| Formula | Case | Method | Remark | BE(Sb 3d5/2) relative to E_vac of the surface prior to adsorption (single-line experimental calibration) [eV] |
|---|---|---|---|---|
| (101) face of alpha-cristobalite SiO2 carrying 4.9 hydroxyls per square nanometre as single silanols | Sb atom (in Cl2Sb; bonded to 2 Cl, and to O of the surface) of the adsorbed product of the step O-H* + SbCl3 → O-SbCl2* + HCl, adsorbate coverage of 0.61 per nm² | r2SCAN ΔSCF on r2SCAN+rVV10 geometries | its lab check passed, but had no case like this; its calibration, in a metal, may not carry over; the product may have lower forms; less sure, as electrons probably drifted into a level that the hole pulls down | 536.63 |